Simulation summary

1. wurtzite AlN in P63mc, P on N's site, charge +1, spin 1/2, about C3v symmetry, nucleus: Al with 4 N at 1.88 to 1.90 Å, 3.63 Å from the atom with the most spin, mean of 6 alike: PBEsol on HSE06 geometries quadrupole coupling eQVzz/h of ²⁷Al -1.93 MHz, net spin on the atom (in its Voronoi cell) 0.000 electrons
2. alpha-alumina, nitrogen at the oxygen position complexed with carbon at the oxygen position, charge +1, spin 1, about C1 symmetry, nucleus: Al with 5 O at 1.85 to 2.02 Å and 1 N at 2.05 Å, 2.71 Å from the atom with the most spin: PBEsol on HSE06 geometries (remark: the ground state is unsure) quadrupole coupling eQVzz/h of ²⁷Al 4.11 MHz, net spin on the atom (in its Voronoi cell) 0.026 electrons